non-crystalline Si2N2O with functional groups at areal densities of 1.7 nm⁻² (NH2), 3.4 nm⁻² (OH) and 3.4 nm⁻² (NH), etch step (*N)(*O)2Si(NH2) + HCl(g) → (*N)(*O)2SiCl + NH3(g) (HCl replacing NH2), at the Si atom initially bonded to two O (1.63, 1.64 Å) and two N (1.71, 1.72 Å), 1.71 Å bond cleaved, 1.18 nm² surface cell
functional: rev-vdW-DF2//r²SCAN+rVV10
remark: r2SCAN+rVV10 missed its lab check on barriers; a higher saddle may lie on the way; its edge-sharing tetrahedra may be unusually reactive; one patch of a glass that a learned potential made; one site of one small amorphous model; the saddle covers only a later part of the step; the surface is metastable, as it has a lower form
transition-state energy (relative to the separated reactants): -0.19 eV

diamond cubic silicon in Fd-3m, Sn-Te pair (Sn(Si)–Te(Si)), total spin moment of 1 μB in the +1 charge state and 0 μB in the 0 charge state
functional: DD-r²SCAN
remark: depends on the cell's size; such values missed their lab check
relaxation energy (charge +1, from the geometry of charge 0): 0.01 eV
Huang Rhys factor (charge +1, from the geometry of charge 0): 0.45
effective phonon energy (charge +1, along the +1/0 configuration coordinate): 32 meV
relaxation energy (charge 0, from the geometry of charge +1): 0.01 eV
Huang Rhys factor (charge 0, from the geometry of charge +1): 0.44
effective phonon energy (charge 0, along the +1/0 configuration coordinate): 31 meV

amorphous InGaZnO4 with 6.9 OH groups/nm², C atom (in C6H17HfN2O; bonded to 3 H and C; one of 2 alike) of the adsorbed product of the step O-Hf(NEtMe)3* + H2O → O-Hf(NEtMe)2(OH)* + HNEtMe (earlier: Hf(NEtMe)4 binds at O-H and loses NEtMe as HNEtMe), coverage = 0.86/nm2
functional: HSE06 ΔSCF on r²SCAN+rVV10 geometries
remark: not checked against measurements; one small patch, and a learned potential made the glass; the surface is metastable, as it has a lower form; the product may have lower forms
core-level C 1s binding-energy shift (relative to C bonded to 3 H and C in gaseous Hf(NEtMe)4): -1.10 eV

a free-standing (010) film of 6 cation layers cut from polar orthorhombic (Pmn21) HfO2, indexed on a 3.4 × 5.1 × 3.8 Å cell, with 2 H2O taken up on each face per 26 Å² cell
functional: PBEsol on r²SCAN+rVV10 geometries
remark: not checked against measurements
energy relative to the bulk monoclinic (P21/c) phase and free H2O at 0 K: 94.5 meV per cation
energy of the crystal that it was cut from relative to the bulk monoclinic (P21/c) phase: 115.1 meV per cation

a shorted capacitor of tetragonal (P4mm) KNbO3 (001) between Au(001) electrodes, 16 cation planes thick, ending in NbO2 below and KO above, fcc Au strained to fit the film, abrupt single-domain model, polarized toward the top interface, reached by spontaneous reversal from the opposite polarity, planes counted from the interface that the polarization points away from
functional: r²SCAN+rVV10
remark: not checked against measurements
out-of-plane polar cation-anion offset in cation plane 13: 0.20 Å
out-of-plane polar cation-anion offset in cation plane 14: 0.15 Å
out-of-plane polar cation-anion offset in cation plane 15: 0.20 Å
out-of-plane polar cation-anion offset in cation plane 16: 0.04 Å

Si-site vacancy in the interface region of SiO2 on a 4H-SiC(1-100) substrate, at a depth of 3.7 Å in the 4H-SiC from interface 1, site bound to 4 C
functional: HSE06
remark: one site in one model; this method missed its lab check
effective correlation energy U (charge -2): 0.58 eV
effective correlation energy U (charge -3): 0.45 eV

antipolar Pbca phase of ZrO2 with Zn and W substituted on 6.25% and 6.25% of the cation sites, respectively, 0 GPa, Zr28Zn2W2O64 quasirandom supercell, single configuration
functional: r²SCAN+rVV10
mean Bader charge of Zn: 1.42 e
mean Bader charge of Zr: 2.69 e
mean Bader charge of W: 3.14 e
mean Bader charge of O: -1.32 e

Be-substituted wurtzite ZnO (1 Be replacing Zn, 16 formula units), relaxed to zero stress
functional: PBEsol
remark: not checked against measurements; the wurtzite cell's phonons weren't tested
energy relative to the rock-salt phase: -277.0 meV per formula unit

α-cristobalite SiO2(101) surface with 4.9 single silanol groups per nm², band of the O-H stretch of OH bonded to Ir and Si (one mode per cell) at the reacting site after the step O-H* + Ir(EtCp)(cod) → O-Ir(cod)* + EtCpH (cod = 1,5-cyclooctadiene), 1.6 nm² supercell
functional: r²SCAN+rVV10
remark: such values missed their lab check in r2SCAN+rVV10; the product may have lower forms
harmonic wavenumber: 3739 cm-1
anharmonic wavenumber (Morse estimate): 3547 cm-1
harmonic wavenumber with D in place of H: 2721 cm-1

bare Mo(110), surface Mo atom (bonded to H and 10 Mo; level with the adsorbate-free surface's top heavy atom) beside reacted W(NtBu)2(NMe2)2 (split into C10H24N3W (on Mo) and C2H6N (on Mo)), coverage 0.65 per nm²
functional: r²SCAN ΔSCF on r²SCAN+rVV10 geometries
remark: its lab check passed, but had no case like this; other products may be lower
core-level Mo 3d5/2 binding energy (from the Fermi level, calibrated to one measured line): 227.70 eV
core-level Mo 3d5/2 binding-energy shift (relative to the substrate's own line): -0.20 eV
initial-state part of the Mo 3d5/2 shift (relative to the substrate's own line): -0.06 eV
final-state (screening) part of the Mo 3d5/2 shift (relative to the substrate's own line): -0.14 eV

bare β-Si3N4 (10-10) surface, N atom (bonded to 2 C and Hf; one of 2 alike) of intact adsorbed Hf(NMe2)4, coverage = 0.76/nm2
functional: HSE06 ΔSCF on r²SCAN+rVV10 geometries
remark: its lab check passed, but had no case like this; at best metastable, as a reacted form is lower; a bond of the surface opens
core-level N 1s binding energy (from the vacuum level of the adsorbate-free surface, calibrated to one measured line): 404.57 eV
core-level N 1s binding-energy shift (relative to the substrate's own line): 0.98 eV

gaseous BFBr, name: bromofluoroboron
functional: G0W0@ωB97X-D3(BJ)//ωB97X-D3(BJ)
remark: not checked against measurements
binding energy of occupied level 1 (counted from the highest, with levels of like energy grouped): 9.4 eV
binding energy of occupied level 2 (counted from the highest, with levels of like energy grouped): 11.8 eV
binding energy of occupied level 3 (counted from the highest, with levels of like energy grouped): 12.0 eV
binding energy of occupied level 4 (counted from the highest, with levels of like energy grouped): 12.0 eV
binding energy of occupied level 5 (counted from the highest, with levels of like energy grouped): 14.7 eV
binding energy of occupied level 6 (counted from the highest, with levels of like energy grouped): 15.4 eV

amorphous Ga-Zn-O with Ga:Zn = 1:5, O atom (neighbours Ga at 1.80 Å (which has 3 O), Ga at 1.86 Å (4 O), Zn at 1.99 Å (4 O); 2.76 Å from the defect) at an O vacancy (charge +2; the missing O was bonded to 2 Ga and 1 Zn; nearest metals Ga at 2.1 Å, Zn at 2.6 Å, Zn at 3.0 Å, Ga at 3.3 Å and Zn at 3.4 Å), spectrum broadened by 1 eV, photon energies calibrated using the experimental ZnO peak
functional: r²SCAN with half a core hole
remark: not checked against measurements; a learned potential made the glass
peak cross-section of the O K-edge absorption (1st of 2 peaks): 0.58 Mb
peak cross-section of the O K-edge absorption (2nd of 2 peaks): 1.22 Mb

Si (Fd-3m) with Mg on 0.781% of the Si sites (3.9×10²⁰ cm⁻³), periodic array of neutral dopants, at the undoped r2SCAN lattice, no spin-orbit coupling
functional: TASK on r²SCAN geometries
remark: not checked against measurements; its carriers are neither clearly free nor bound
shift of the conduction band edge on doping (aligned at the host's cores): 0.035 eV
spectral weight kept by the conduction band edge: 97 %
share of the conduction band edge on Mg: 0.2 %
spin splitting of the conduction band edge (minority minus majority): 0.013 eV

reaction Zr(C2H5)Cl3* → Zr(C2H4)Cl3* + H* on Al-terminated D023-ZrAl3(110)
functional: harmonic transition-state theory on r²SCAN+rVV10//rev-vdW-DF2
remark: the same calculation in rev-vdW-DF2 missed its lab check on barriers; the barrier may be too low, as DFT didn't follow the whole path
log10 of the forward rate constant in s⁻¹ (200 °C): 6.9
log10 of the forward rate constant in s⁻¹ (300 °C): 8.0
log10 of the forward rate constant in s⁻¹ (400 °C): 8.7
log10 of the backward rate constant in s⁻¹ (300 °C, per site at unit coverages): 6.9

solid Dy(C17H29)2(BH4) (C17H29 has SMILES CC(C)(C)c1cc(C(C)(C)C)[c-](C(C)(C)C)c1), C2/c molecular crystal with 2 formula units in the primitive unit cell
functional: rev-vdW-DF2
density: 1.324 g/cm³
lattice constant along the unique axis: 16.046 Å

diamond-cubic germanium in Fd-3m, substitutional Ta, charge state +1, off-site Ta (interstitial–vacancy-like), free-carrier scattering neglected, defect concentration 1×10²⁰ cm⁻³
functional: PBEsol (partly with r²SCAN force constants) + T-matrix and Boltzmann transport
remark: the same calculation in r2SCAN missed its lab check on dopants that give free carriers; from a small supercell, whose images affect the defect strongly; the host's gap nearly or wholly closes in this functional; the force constants are rough; sensitive to a small gap between the defect's levels
mean phonon-defect scattering rate (0.5 THz): 0.23 ns⁻¹
mean phonon-defect scattering rate (1 THz): 29 ns⁻¹
mean phonon-defect scattering rate (1.5 THz): 49 ns⁻¹
mean phonon-defect scattering rate (2 THz): 110 ns⁻¹
mean phonon-defect scattering rate (3 THz): 140 ns⁻¹
mean phonon-defect scattering rate (4 THz): 200 ns⁻¹

single Mo atom on freestanding 1H-MoTe2 monolayer with one Te vacancy in the top Te layer
functional: HSE06+rVV10 on r²SCAN+rVV10 geometries
remark: the same calculation in r2SCAN+rVV10 missed its lab check
binding energy (at its deepest site, against the free atom, positive if bound): 4.69 eV
energy relative to the free atom (at the transition state for passing through): -2.53 eV
energy relative to an adatom on the pristine sheet (at its deepest site): -3.52 eV
energy relative to an adatom on the pristine sheet (at the transition state for passing through): -1.35 eV

a-In–Ga–Zn–O with cation ratio In:Ga:Zn = 2:1:2, interstitial H (charge -1; with two electrons trapped on metals)
functional: r2SCAN
remark: not checked against measurements; a learned potential made the glass; without the cell's charged background, about 0.2 eV higher per unit of positive charge; with the core hole its sign may differ; most sites may ionize in a larger cell; some sites aren't minima in HSE06; most sites include a lasting rearrangement of the glass; most sites are probably less stable than at charge +1
initial-state O 1s binding-energy shift (averaged over the O other than a hydroxyl's within 4 Å of the defect, relative to the same atoms without it, mean over 30 sites): -0.05 eV
initial-state O 1s binding-energy shift (averaged over the O other than a hydroxyl's within 4 Å of the defect, relative to the same atoms without it, lowest of 30 sites): -0.17 eV
initial-state O 1s binding-energy shift (averaged over the O other than a hydroxyl's within 4 Å of the defect, relative to the same atoms without it, highest of 30 sites): 0.24 eV

V-doped SiGe (F-43m, 6.25% of Si sites substituted, 1.5×10²¹ cm⁻³), periodically doped ordered alloy, neutral impurities, r2SCAN cell parameters from before doping, excluding SOC
functional: LAK on r²SCAN geometries
remark: not checked against measurements
shift of the valence band edge on doping (aligned at the host's cores): -0.106 eV
spectral weight kept by the valence band edge: 80 %
share of the valence band edge on V: 20 %
spin splitting of the valence band edge (minority minus majority): 0.301 eV
shift of the conduction band edge on doping (aligned at the host's cores): 0.055 eV
spectral weight kept by the conduction band edge: 57 %

CuAu-ordered GaAlAs2 in P-4m2, interstitial Si, atomically ordered alloy
functional: r2SCAN
remark: the spin is unsure; a lower state may be missing
unpaired electrons (charge +2): 0.0
unpaired electrons (charge 0): 0.0
unpaired electrons (charge -1): 1
unpaired electrons (charge -2): 0.0
local moment on the Si atom (charge -1, in its PAW sphere): 0.14 μB

wurtzite gallium(III) nitride in P6_3mc, B-Cd pair (B(Ga)–Cd(Ga)), charge 0, spin 1/2, about C1 symmetry, nucleus: N with 1 B at 1.65 Å and 3 Ga at 2.00 to 2.01 Å, 2.51 Å from the atom with the most spin
functional: DD-PBE0 on HSE06 geometries
isotropic ¹⁴N hyperfine coupling a: 12.1 MHz
axial ¹⁴N hyperfine coupling b (A∥ = a + 2b): 4.62 MHz
quadrupole coupling eQVzz/h of ¹⁴N: 1.01 MHz
net spin on the atom (in its Voronoi cell): 0.086 electrons

amorphous In-Ga-O with In:Ga = 2:1, Ga atom (neighbours O at 1.83, 1.86, 1.86, 2.02 and 2.34 Å; nearest metal In at 3.11 Å; 3.08 Å from the defect) at interstitial H (charge +1; as a hydroxyl; nearest metals Ga at 2.4 Å, In at 2.6 Å, Ga at 2.8 Å, Ga at 2.9 Å and In at 3.0 Å)
functional: LAK ΔSCF on r²SCAN geometries
remark: not checked against measurements; a learned potential made the glass; without the cell's charged background, about 0.2 eV higher per unit of positive charge
core-level Ga 2p binding-energy shift (relative to its element's mean in the defect-free film): 0.24 eV

niobium monocarbide in Fm-3m, interstitial F, F pushes one C aside and takes its lattice position, F2 atmosphere at 1 bar, barring compound formation
functional: PBEsol on rescaled r²SCAN geometries
remark: not checked against measurements; the defect's cell may have distorted, which slightly raises its energy
log10 of the solubility in F atoms per host atom (100 °C): -24.9
log10 of the solubility in F atoms per host atom (400 °C): -15.1
log10 of the solubility in F atoms per host atom (800 °C): -10.5